crystal  space group  system  functional  remark  result
Ga₂MnS₂Se₂  P1  Sᵢ⁰, 35-atom cell, from the pure elements  PET-OMat-S (machine-learned potential)  -  defect formation energy 1.4 eV
Ni₄SrP₂  Cmmm  (110) facet, 14.9 Å film  WC  -  work function 4.2 eV
Al₅W₂  P4/mbm  v_W⁰, 42-atom cell  DFT-r2SCAN  -  mean outward shift of the defect site's first shell of neighbours -0.011 Å; largest shift of a host atom 0.062 Å
Mo₃Nb₅  P4/mmm  (110) facet, 4.5 Å film  DFT-PBEsol  -  density of states within about 0.2 eV of the Fermi level 1.441 states/eV per atom
AgZrHf  I4mm  (100) facet, 8.0 Å film  DFT-r2SCAN  -  density of states within about 0.2 eV of the Fermi level 0.955 states/eV per atom
CoAl₂Nb  Fmmm  -  DFT-r2SCAN  -  density 5.654 g/cm³; mean distance to the nearest neighbour 2.714 Å; mean distance from Al to its 12 nearest neighbours 2.777 Å; mean distance from Co to its 12 nearest neighbours 2.777 Å
AlZn₂Cu  Pmmn  -  r2SCAN+rVV10  doubtful: it relaxed to a cell whose proportions differ from the given one's by over 8%  energy of formation -0.1 eV per atom
PdPt₆La₂B  R3̄m  -  r2SCAN-L  -  density of states within about 0.4 eV of the Fermi level 0.537 states/eV per atom
MgSc2SnO6  P-3m1  -  rigid-ion Morse (force field)  without LO-TO splitting  top optical phonon 903 cm⁻¹
NiPdCaP₂  I4̄m2  -  DFT-r2SCAN  -  volume 15 Å³ per atom
GaAg₈Ca₃  Cm  v_Ca⁰ (next to 12 Ag, 3 Ca and 1 Ga), 36-atom cell, from the pure elements  PET-OMAD-S (machine-learned potential)  -  defect formation energy 1.8 eV
Sc4CSeS2  I4/mmm  -  BLYP  doubtful: it includes the strain energy of another functional's geometry  energy of mixing from Sc4CS3 and Sc4CSe3 in the I4/mmm structure 5.512 meV/atom
PoSbI  C2/m  Te substituting for I, 1 in 12  r2SCAN+D3(BJ)  -  substitution energy 1.4 eV
RbCsTeSe  P3m1  As_Te, 1 in 9  DFT-HSE06  -  substitution energy 1.6 eV
Mo₈Nb₂Hf  C2/m  (110) facet, 9.3 Å film  DFT-r2SCAN  -  mean distance to the nearest neighbour 2.590 Å; distance between the film's outermost nuclei 8.611 Å; shortest distance between two atoms 2.460 Å
Cu₄Pt₂Co  Immm  -  PET-OMat-S (machine-learned potential)  -  energy of formation 0.0 eV per atom
CrNa₃O₄  I4̄2m  (100) facet, 7.5 Å film  DFT-PBEsol  -  surface energy 0.7 J/m²
HgBeS₂  Pmn2₁  (100) facet, 7.4 Å film  DFT-HSE06  -  surface energy 0.2 J/m²
LaCa₂N₂  R3̄m  -  rVV10  -  density of states within about 0.4 eV of the Fermi level 0.212 states/eV per atom
L12 AlNi₃  -  (311) facet, 5.3 Å film  HSEsol  doubtful  work function 4.4 eV
TiHfGe₄  Amm2  -  DFT-PBEsol  -  density of states within about 0.2 eV of the Fermi level 0.326 states/eV per atom
ZnCo₃  R3̄m  (112̄0) facet, 5.0 Å film  DFT-r2SCAN  -  surface energy 2.1 J/m²
Pd5Au  C2/m  (100) surface, 11.3 Å film  DFT-r2SCAN  -  work function 5.3 eV
Al₃Ga₇  C2/m  (110) facet, 7.7 Å film  DFT-r2SCAN  -  density of states within about 0.2 eV of the Fermi level 0.332 states/eV per atom
Co3Ni5Ge8  Pm  Sb substituting for Ge (site 2 of 8), 1 in 16  r2SCAN+SOC  -  substitution energy 0.4 eV
HfTiSe3Te  P3m1  Sb substituting for Te, 1 in 4  HSE12  -  density of states within about 0.4 eV of the Fermi level 0.217 states/eV per atom
ZnRuMnV  F4̄3m  (110) facet, 8.3 Å film  r2SCAN+rVV10  doubtful  density of states within about 0.2 eV of the Fermi level 0.611 states/eV per atom; spin polarisation near the Fermi level -22.64 %; largest spin moment on one atom 4.004 μB
PtCo₂  I4/mmm  -  DFT (LDA)  -  net moment 1.2 μB per atom
Mo₈TiHf₃  P4̄m2  -  DFT-r2SCAN  -  density 10.58 g/cm³; mean distance to the nearest neighbour 2.799 Å; lattice constant a 5.313 Å; lattice constant c 7.513 Å; mean distance from Hf to its 16 nearest neighbours 3.152 Å
MgSc2O  R3m  (11-20) surface, 6.4 Å film  MACE-MPA-0 (machine-learned potential)  -  surface energy 1.1 J/m²
Pt₃Ti₂S₅Se₅  P3m1  -  GFN1-xTB (tight binding)  -  density of states within about 0.4 eV of the Fermi level 0.841 states/eV per atom
Mg5Sc6Al  Cmmm  neutral H interstitial, 36-atom cell, from the pure elements  r2SCAN+rVV10  doubtful: it includes the strain energy of another functional's geometry  defect formation energy -0.5 eV